DFT results

| Crystal | System | Functional | Remark | Isotropic ¹⁷O hyperfine constant A_iso [MHz] | Anisotropic part b of the ¹⁷O hyperfine interaction (A∥ = a_iso + 2b) [MHz] | Quadrupolar coupling constant χ of oxygen-17 [MHz] | Voronoi spin population of the atom [electrons] |
|---|---|---|---|---|---|---|---|
| α-quartz silica | Cu-for-Si substitution (Cu_Si), charge +1, spin 2, about C2 symmetry, nucleus: O with 2 Si at 1.59 to 1.63 Å, 4.22 Å from the atom with the most spin, mean of 2 alike | PBEsol on HSE06 geometries | a lower, rearranged state exists | -1.10 | -2.80 | -4.44 | 0.071 |